Calculated properties

Formula & Symmetry & Method & Remark & Lowest optical phonon at the zone centre (negative if imaginary) [cm⁻¹] \\
\hline
rhombohedral Au$_2$AgSn & R3m & DFT-PBEsol & - & 60.16 \\
triclinic C$_{14}$H$_{14}$N$_4$O$_6$ & P-1 & rVV10 & - & 44.79 \\
orthorhombic RuCo$_4$Ni$_3$ & Pmm2 & DFT-PBEsol & - & 84.17 \\
InAl2Sb3 & Imm2 & MACE-MPA-0 (machine-learned potential) & - & 52.06 \\
rhombohedral SrCoCuZn & R3m & DFT-PBEsol & - & 66.69 \\
trigonal HfMo$_2$S$_8$ & P-3m1 & rVV10 & - & -30.04 \\
orthorhombic Mg$_2$Hg$_2$S$_3$Se & Cmm2 & DFT-r2SCAN & - & 20.18 \\
tetragonal Cd$_3$Mg$_2$S$_3$Te$_2$ & I-4m2 & DFT-r2SCAN & - & 35.73 \\
MnZn4Cd2 & I4/mmm & DFT-HSE06 & not the ground state & 37.31 \\
tetragonal ScMn$_3$Ag$_{12}$ & P4/mmm & MACE-MPA-0 (machine-learned potential) & not the ground state & 40.85 \\
monoclinic InGaAlSb$_3$ & Cm & DFT-r2SCAN & - & 50.01 \\
tetragonal CaRuC & P4/nmm & PET-OMat-S (machine-learned potential) & - & 78.91 \\
tetragonal Sc$_3$Cu$_2$Hg & P4/mmm & SG4 & - & 73.55 \\
monoclinic ZrMoSn$_2$S$_8$ & C2/m & PET-MAD-S 1.6 (machine-learned potential) & - & 40.20 \\
orthorhombic HfMo$_5$ & Cmmm & DFT-PBEsol & - & 153.9 \\
tetragonal PtPdFe$_3$ & I4mm & MACE-MPA-0 (machine-learned potential) & - & 82.66 \\